Compound  Symmetry  System  experimental value  Functional  Remark  Result
ZnRuN2  I-42d  -  -  DFT-r2SCAN  -  G-modulus 66 GPa; Young's modulus (Y) 176 GPa
Na2Al2Si2Te2Se5S  #1  -  -  DFT-r2SCAN  -  electronic dielectric permittivity ε_el (r2SCAN meta-GGA) 4.94
NbIrSi  F-43m  -  -  DFT-r2SCAN  -  density 10.03 g/cc; ΔE vs. competing phases 91 meV per atom; E_coh 6.92 eV atom⁻¹
Zr3Ga  #223  -  -  DFT-r2SCAN  the magnetic order is undecided  magnetization M 0.07 Bohr magnetons per atom
Zr2TaC2(131) surface  #15  -  -  DFT-r2SCAN  -  workfunction 3.69 eV
Ba14Ag14Sb13P  P-6  -  -  HSEsol  -  magnetization M 0.00 Bohr magnetons per atom
Rb3Sc8S12  #12  -  -  r2SCAN+rVV10  -  K_0 68 GPa
Al2Te2S  Imm2  -  -  r2SCAN+rVV10  -  magnetization M 0.00 Bohr magnetons per atom
Bi2Cr3O12  #15  -  -  r2SCAN+rVV10  -  density 5.71 g/cc; ΔE vs. competing phases 35 meV per atom; E_coh 4.64 eV atom⁻¹
PbHfO3  R3c  -  -  r2SCAN+rVV10  -  magnetization M 0.00 Bohr magnetons per atom
BaCd4Al12Se9S12  Fmm2  -  -  r2SCAN+rVV10  -  volume per atom 24.0 Å^3/atom
Ga2GeO5  P6/m  -  -  DFT-HSE06  -  calculated direct band gap 4.42 eV
PaON  Pnma  C on N's site  -  r2SCAN, against HSE06's band edges  -  E_peak of the acceptor emission 1.72 eV; classical energy barrier to non-radiative capture at the defect 1.85 eV
LiCd12Zn3HTe15(21-31) surface  #160  -  -  DFT-r2SCAN  -  E_surf 0.33 J m-2
Mg2HfN3  #12  -  -  DFT-r2SCAN  -  G-modulus 106 GPa; Young's modulus (Y) 263 GPa
RhCuAl2(112) surface  #67  -  -  DFT-r2SCAN  -  workfunction 4.60 eV
BeTe(11-20) surface  #186  -  -  r2SCAN+rVV10  -  electron affinity at the semilocal level 2.86 eV; ionization potential (semilocal DFT) 5.36 eV
MnIr2Be  #225  -  -  DFT-r2SCAN  -  G-modulus 128 GPa; Young's modulus (Y) 328 GPa
Bi16AuZr15O56  P1  -  -  DFT-r2SCAN  the magnetic order is undecided  largest atom-resolved magnetic moment 0.24 μB; magnetization 0.01 T
ZnI2  Ibam  Li on Zn's site  -  the study of a defect (r2SCAN+rVV10, against HSE06's band edges, with one trapped carrier's self-interaction removed)  -  energy of formation of the defect with the Fermi energy at the gap centre, in the growth limit that favours it 0.77 eV
Ta5Au4C3(0001) surface  #164  -  -  DFT-r2SCAN  on the second side of (0001), next to Au  activation barrier E_a for dissociative adsorption of H2O(g) calculated with the r2SCAN functional 1.27 eV; r2SCAN activation energy for dissociation of adsorbed H2O 1.57 eV; energy of the H2O dissociation transition state with the r2SCAN functional 1.27 eV; dissociative chemisorption energy of H2O with fragments on neighbouring sites at the r²SCAN level 0.75 eV
rutile MnO2  -  -  density 5.026 g/cm³ (pyrolusite, given as specific gravity), cohesive energy 4.4716 eV per atom (tetragonal, 0 K)  r2SCAN+rVV10  -  density 5.29 g/cc; ΔE vs. competing phases -101 meV per atom; E_coh 5.13 eV atom⁻¹
BaSrTeS(11-20) surface  #160  -  -  DFT-r2SCAN  -  r2SCAN molecular adsorption energy of H2 -0.14 eV
YBi2ScO8  #13  -  -  r2SCAN+rVV10  -  magnetization M 0.00 Bohr magnetons per atom
Pd6AuAl  #63  -  -  DFT-r2SCAN  -  formation energy from the elements -0.37 eV atom⁻¹
TbB2C2  #127  -  -  DFT-r2SCAN  -  G-modulus 136 GPa; Young's modulus (Y) 329 GPa
W3Mo  Fm-3m  -  -  DFT-r2SCAN  -  density 16.99 g/cc; ΔE vs. competing phases 2 meV per atom; E_coh 7.39 eV atom⁻¹; Fermi-level density of states 0.45 per eV per atom
Sc6Hf4C8Sb  P2/m  -  -  DFT-r2SCAN  -  K_0 123 GPa
NiSc7S6  R-3  -  -  DFT-r2SCAN  -  volume per atom 17.8 Å^3/atom
NiTi7V7O24(PO4)  #1  -  -  r2SCAN+U  -  G-modulus 58 GPa; Young's modulus (Y) 151 GPa
HfZr2N  #36  -  -  DFT-r2SCAN  -  formation energy from the elements -1.03 eV atom⁻¹
LuCoAl  #62  -  -  DFT-PBEsol  -  G-modulus 49 GPa; Young's modulus (Y) 128 GPa